At the an independent-particle absorption spectrum (r2SCAN+D4, shifted to HSE06's gap) level, LuSBr (Pmmn) (gap: HSE06, wavelength: 589, thickness: 500) shows a calculated offset of the absorption edge above E_g of 0.65 eV, a spread in the absorption edge across light polarizations of 0.13 eV, an α at λ = 589 nm of 0.00 per μm, a photovoltaic efficiency limit for an absorber thickness of 500 nm of 0.0 %, a real refractive index (589 nm) of 2.19 and a birefringence (λ = 589 nm) of 0.146. According to an independent-particle absorption spectrum (r2SCAN, shifted to HSE06's gap), KAlTiO4 (P-3) (gap: HSE06, wavelength: 589, thickness: 500) has a calculated offset of the absorption edge above E_g of 0.13 eV, a real refractive index (589 nm) of 1.71 and a birefringence (λ = 589 nm) of 0.012. At the an independent-particle absorption spectrum (r2SCAN+rVV10, shifted to G0W0's gap) level, AlSeCl (Pnnm) (gap: G0W0, wavelength: 589, thickness: 500) shows a calculated offset of the absorption edge above E_g of 0.33 eV, a real refractive index (589 nm) of 1.96 and a birefringence (λ = 589 nm) of 0.089. According to an independent-particle absorption spectrum (r2SCAN, shifted to HSE06's gap), LuYTaVO8 (I-4) (gap: HSE06, wavelength: 589, thickness: 500) has a calculated offset of the absorption edge above E_g of 0.03 eV, a spread in the absorption edge across light polarizations of 0.12 eV, an α at λ = 589 nm of 0.00 per μm, a photovoltaic efficiency limit for an absorber thickness of 500 nm of 0.0 %, a real refractive index (589 nm) of 2.16 and a birefringence (λ = 589 nm) of 0.093. At the an independent-particle absorption spectrum (r2SCAN+rVV10, shifted to HSE06's gap) level, vacancy-ordered double perovskite cesium hafnium bromide (Fm-3m) (gap: HSE06, wavelength: 589, thickness: 500) shows a calculated offset of the absorption edge above E_g of 0.15 eV, a real refractive index (589 nm) of 1.93 and a birefringence (λ = 589 nm) of 0.000. According to an independent-particle absorption spectrum (r2SCAN+rVV10, shifted to HSE06's gap), CsNbI6 (C2/c) (gap: HSE06, wavelength: 589, thickness: 500) has a calculated offset of the absorption edge above E_g of 0.08 eV, a real refractive index (589 nm) of 2.29 and a birefringence (λ = 589 nm) of 0.966. According to an independent-particle absorption spectrum (PBE, shifted to HSE06's gap), PrLuO3 (Cmcm) (gap: HSE06, wavelength: 589, thickness: 500) (remark: 4f levels left out) has a calculated offset of the absorption edge above E_g of 0.84 eV, a spread in the absorption edge across light polarizations of 0.05 eV, an α at λ = 589 nm of 0.00 per μm, a photovoltaic efficiency limit for an absorber thickness of 500 nm of 0.0 %, a real refractive index (589 nm) of 2.16 and a birefringence (λ = 589 nm) of 0.101. According to an independent-particle absorption spectrum (r2SCAN, shifted to G0W0's gap), BaAlH5 (Pna21) (gap: G0W0, wavelength: 589, thickness: 500) has a calculated offset of the absorption edge above E_g of 0.19 eV, a real refractive index (589 nm) of 1.98 and a birefringence (λ = 589 nm) of 0.009. According to an independent-particle absorption spectrum (r2SCAN, shifted to HSE06's gap), NaMgP (Pnma) (gap: HSE06, wavelength: 400, thickness: 500) has a calculated offset of the absorption edge above E_g of 0.08 eV, a spread in the absorption edge across light polarizations of 0.14 eV, an α at λ = 400 nm of 5.69 per μm, a photovoltaic efficiency limit for an absorber thickness of 500 nm of 10.1 %, a real refractive index (400 nm) of 3.56 and a birefringence (λ = 400 nm) of 0.239. At the an independent-particle absorption spectrum (r2SCAN, shifted to HSE06's gap) level, Cs2AlH2(BH4) (Cmcm) (gap: HSE06, wavelength: 589, thickness: 500) shows a calculated offset of the absorption edge above E_g of 0.00 eV, a spread in the absorption edge across light polarizations of 2.26 eV, an α at λ = 589 nm of 7.03 per μm, a photovoltaic efficiency limit for an absorber thickness of 500 nm of 33.3 %, a real refractive index (589 nm) of 1.79 and a birefringence (λ = 589 nm) of 0.076. At the an independent-particle absorption spectrum (r2SCAN+rVV10, shifted to HSE06's gap) level, HfSnSeS2 (Pnma) (gap: HSE06, wavelength: 589, thickness: 500) shows a calculated offset of the absorption edge above E_g of 0.67 eV, a spread in the absorption edge across light polarizations of 0.65 eV, an α at λ = 589 nm of 1.41 per μm, a photovoltaic efficiency limit for an absorber thickness of 500 nm of 17.4 %, a real refractive index (589 nm) of 3.40 and a birefringence (λ = 589 nm) of 0.166. At the an independent-particle absorption spectrum (r2SCAN, shifted to HSE06's gap) level, perovskite strontium hafnium sulfide (Pnma) (gap: HSE06, wavelength: 450, thickness: 500) shows a calculated offset of the absorption edge above E_g of 0.06 eV, a real refractive index (450 nm) of 3.51 and a birefringence (λ = 450 nm) of 0.103. At the an independent-particle absorption spectrum (r2SCAN+rVV10, shifted to HSE06's gap) level, Cd13Sb10 (P-1) (gap: HSE06, wavelength: 589, thickness: 500) shows a calculated offset of the absorption edge above E_g of 0.21 eV, a real refractive index (589 nm) of 5.13 and a birefringence (λ = 589 nm) of 0.951. According to an independent-particle absorption spectrum (r2SCAN, shifted to HSE06's gap), Rb2KMoF6 (Fm-3m) (gap: HSE06, wavelength: 589, thickness: 500) has a calculated offset of the absorption edge above E_g of 3.35 eV, a spread in the absorption edge across light polarizations of 0.00 eV, an α at λ = 589 nm of 0.00 per μm, a photovoltaic efficiency limit for an absorber thickness of 500 nm of 0.0 %, a real refractive index (589 nm) of 1.48 and a birefringence (λ = 589 nm) of 0.000.